DFT results

Compound	Space group	System	Functional	Remark	Result	expt.
galena (lead sulfide)	Fm-3m, #225	biaxially strained by +1% in the (001) plane, cell otherwise fixed	PET-OMat-S (machine-learned potential)	-	lowest zone-centre optic mode frequency (negative when imaginary) -25.37 cm^-1	-
tetragonal Pb2HfTaO6	P4/mmm, #123	-	MACE-MPA-0 (machine-learned potential)	-	lowest zone-centre optic mode frequency (negative when imaginary) -64.28 cm^-1	-
orthorhombic FeCo2Ni4Au	Pmm2, #25	-	EAM (force field)	-	lowest zone-centre optic mode frequency (negative when imaginary) 106.2 cm^-1	-
Au3Ag3Ga2	P-6m2	-	PET-OMat-S (machine-learned potential)	-	lowest zone-centre optic mode frequency (negative when imaginary) -27.90 cm^-1	-
monoclinic CrMoN2	Cm, #8	-	SevenNet-l3i5 (machine-learned potential)	-	lowest zone-centre optic mode frequency (negative when imaginary) 76.45 cm^-1	-
tetragonal GeSb2S4	I-4m2, #119	-	MACE-MPA-0 (machine-learned potential)	-	lowest zone-centre optic mode frequency (negative when imaginary) -174.1 cm^-1	-
trigonal BeZnSe2	P3m1, #156	strained +4.5% in shear between [1-100] and [0001]	PET-OMat-S (machine-learned potential)	-	lowest zone-centre optic mode frequency (negative when imaginary) 72.40 cm^-1	-
tetragonal Ti2HfCN2	I4mm, #107	-	PET-MAD-S 1.6 (machine-learned potential)	-	lowest zone-centre optic mode frequency (negative when imaginary) 142.6 cm^-1	-
rhombohedral TiSiC2	R3m, #160	-1.5% equibiaxial strain in (0001)	DFT-PBEsol	-	lowest zone-centre optic mode frequency (negative when imaginary) 155.4 cm^-1	-
Fe2RhPt3Ni2	Cmmm	-	SevenNet-0 (machine-learned potential)	-	lowest zone-centre optic mode frequency (negative when imaginary) 56.30 cm^-1	-
calcite-type sodium nitrate	-	-3% equibiaxial strain in (0001)	DFT-PBE	-	lowest zone-centre optic mode frequency (negative when imaginary) 60.47 cm^-1; average high-frequency dielectric constant 2.230; long-wavelength index of refraction (isotropic average) 1.493; double refraction (n_e − n_o) -0.227	unstrained NaNO3 (R-3c): size of the birefringence 0.25 (at 589 nm); unstrained NaNO3 (nitratine, R-3c): refractive index 1.5 (at 589 nm, mean refractive index)
LiTaO3	R-3c	-	SevenNet-l3i5 (machine-learned potential)	-	lowest zone-centre optic mode frequency (negative when imaginary) -148.4 cm^-1	-
tetragonal TlScF4	P4/mmm, #123	-	DFT (LDA)	-	lowest zone-centre optic mode frequency (negative when imaginary) -72.60 cm^-1	-
tetragonal CaPd2As2	I4/mmm, #139	+1% equibiaxial strain in (001)	SevenNet-l3i5 (machine-learned potential)	-	lowest zone-centre optic mode frequency (negative when imaginary) -26.43 cm^-1	-
TaAsCl	-	sheet, uniaxially strained by +3.2% along a shortest lattice vector, transverse dimensions unchanged	DFT-PBE	-	lowest zone-centre optic mode frequency (negative when imaginary) 81.13 cm^-1	-
rhombohedral FeCoNi6	R-3m, #166	-	PET-OMat-S (machine-learned potential)	-	lowest zone-centre optic mode frequency (negative when imaginary) 81.94 cm^-1	-
monoclinic Cd2ZnCl6	C2/m, #12	-	PET-OMat-S+D3(BJ) (machine-learned potential)	-	lowest zone-centre optic mode frequency (negative when imaginary) 36.36 cm^-1	-
ZrSe2	P-3m1	+2% uniaxial strain along [1-100]	GFN1-xTB (tight binding)	doubtful: it relaxed to a cell whose proportions differ from the given one's by over 8%	lowest zone-centre optic mode frequency (negative when imaginary) 119.5 cm^-1	-
CsSbF6	R-3	-	DFT-PBEsol	doubtful	lowest zone-centre optic mode frequency (negative when imaginary) 60.71 cm^-1	-
monoclinic In5GaP2As4	Cm, #8	-	PET-OMAD-S+D3(BJ) (machine-learned potential)	-	lowest zone-centre optic mode frequency (negative when imaginary) 35.76 cm^-1	-
tetragonal Ca2ScTaO6	P4/mmm, #123	-	r2SCAN+D3(BJ)	-	lowest zone-centre optic mode frequency (negative when imaginary) -131.7 cm^-1	-
PbSb2O6-type calcium metaantimonate	-	-	DFT-r2SCAN	-	lowest zone-centre optic mode frequency (negative when imaginary) 141.8 cm^-1; average high-frequency dielectric constant 3.358; long-wavelength index of refraction (isotropic average) 1.833; double refraction (n_e − n_o) -0.179	-
TaInPCl	-	sheet, in-plane ε_xx = ε_yy = +3%	MACE-MPA-0 (machine-learned potential)	-	lowest zone-centre optic mode frequency (negative when imaginary) 21.15 cm^-1	-
hcp copper	-	-	vdW-DF-cx	-	lowest zone-centre optic mode frequency (negative when imaginary) 115.3 cm^-1	-
monoclinic Zn4SSe2Te	Pm, #6	-	PET-MAD-S 1.6 (machine-learned potential)	-	lowest zone-centre optic mode frequency (negative when imaginary) 49.78 cm^-1	-
tetragonal aluminum tantalate (AlTaO4)	I41/amd, #141	-	DFT-PBEsol	-	lowest zone-centre optic mode frequency (negative when imaginary) 136.4 cm^-1	-
rhombohedral Sn5Ge4C	R3m, #160	-	SevenNet-l3i5 (machine-learned potential)	-	lowest zone-centre optic mode frequency (negative when imaginary) 26.18 cm^-1	-
Au5HgSbO6	P-31c	-	SevenNet-0 (machine-learned potential)	-	lowest zone-centre optic mode frequency (negative when imaginary) -29.25 cm^-1	-
cadmium selenide (CdSe)	-	sheet	DFT-PBE	-	lowest zone-centre optic mode frequency (negative when imaginary) 50.78 cm^-1	-
cubic Ba2ZrSnO6	Fm-3m, #225	-	PW91	-	lowest zone-centre optic mode frequency (negative when imaginary) 103.3 cm^-1	-
cubic strontium titanate	Pm-3m, #221	-0.8% strain applied along the [111] axis	rigid-ion Morse (force field)	-	lowest zone-centre optic mode frequency (negative when imaginary) 168.8 cm^-1	-
tetragonal La2Ti2O5Te	P4/mmm, #123	-	MACE-MPA-0 (machine-learned potential)	-	lowest zone-centre optic mode frequency (negative when imaginary) -134.3 cm^-1	-